DFT results

Measurements on unstrained PbO2 (β, P42/mnm) find an optical gap of 1.7 eV. With HSE06 hybrid DFT, we obtain for PbO2 (space group I4/m) (-4.5% uniaxial strain along [110]) a theoretical band gap of 1.5 eV. Calculations on RhPTe (space group P213, cubic) with DFT (PBEsol) yield a bulk modulus of 152 GPa.